{"formula": "zirconium carbide", "sg": "Fm-3m", "case": "F at a vacancy trap on the Zr sublattice", "xc": "RPBE on rescaled r2SCAN geometries", "remark": "not checked against measurements; the lone vacancy reconstructs, with host C displaced off the lattice sites", "log10 of the vacancy-to-host-atom ratio at which half of the fluorine is trapped at 100 °C": -55.5, "log10 of the vacancy-to-host-atom ratio at which half of the fluorine is trapped at 400 °C": -30.4, "log10 of the vacancy-to-host-atom ratio at which half of the fluorine is trapped at 800 °C": -18.8}
{"formula": "Ta2AlC", "sg": "P63/mmc", "case": "F trapped at a vacancy of Ta", "xc": "r2SCAN meta-GGA", "remark": "not checked against measurements", "log10 of the vacancy-to-host-atom ratio at which half of the fluorine is trapped at 100 °C": -12.6, "log10 of the vacancy-to-host-atom ratio at which half of the fluorine is trapped at 400 °C": -7.2, "log10 of the vacancy-to-host-atom ratio at which half of the fluorine is trapped at 800 °C": -4.7}
{"formula": "palladium", "sg": "Fm-3m", "case": "bound vacancy–fluorine pair", "xc": "RPBE on rescaled r2SCAN geometries", "remark": "not checked against measurements; run without spin, though r2SCAN would give the crystal moments", "log10 of the vacancy-to-host-atom ratio at which half of the fluorine is trapped at 100 °C": -32.0, "log10 of the vacancy-to-host-atom ratio at which half of the fluorine is trapped at 400 °C": -18.7, "log10 of the vacancy-to-host-atom ratio at which half of the fluorine is trapped at 800 °C": -12.5}